Calculated properties

According to PBEsol, Ca4AsSeSCl (#119) (remark: without LO-TO splitting) has an ω_max(Γ) of 226 cm^-1.
According to r2SCAN, Sc5Nb2O12 (#12) has a shortest Sc–neighbor distance in the first coordination shell of 2.073 Å and a maximum distance from Sc to its first-shell neighbors of 2.378 Å.
According to HISS, LaPdIn2Si (#44) has a DOS within ~0.2 eV of EF of 0.186 states/eV per atom.
According to PBEsol, ordered In0.25Ga0.75P0.5Sb0.5 (#5) has a calculated energy gap of 0.5 eV.
At the HSE06 level, HfRu2Sb (P4/mmm) shows a calculated energy gap of 0.0 eV.
According to r2SCAN, CaMg2NBi (#123) has a formation energy of -0.8 eV/atom.
When Al2S3 (P61) is measured, the band gap is 4.1 eV. At the evGW0@r²SCAN level, Al2S3 (aluminium sulphide) (#60) shows a calculated energy gap of 4.2 eV.
According to MACE-MPA-0 (machine-learned potential), CoMnO3 (#146) (remark: without LO-TO splitting) has an ω_max(Γ) of 547 cm^-1.
According to PBEsol, InAl4P3As2 (R3m) (at 1.5 GPa) has an average volume per atom of 22 Å³/atom.
At the r2SCAN level, MnCo (#221) (+2.4% equibiaxial strain in (110)) shows an average volume per atom of 12 Å³/atom.
According to GFN1-xTB (tight binding), TaWMo2S8 (#156) (+1.5% equibiaxial strain in (0001)) (remark: doubtful: it relaxed to a cell whose proportions differ from the given one's by over 8%) has a lowest Γ-point phonon frequency excluding acoustic modes (imaginary reported as negative) of 13.27 cm^-1.
According to HISS, BaAg2Sn2 (#139) (+1.5% equibiaxial strain in (100)) has a DOS within ~0.2 eV of EF of 0.335 states/eV per atom, a total energy per atom referenced to zero strain of 3.876 meV per atom and an average in-plane stress (tensile positive) of 1.491 GPa.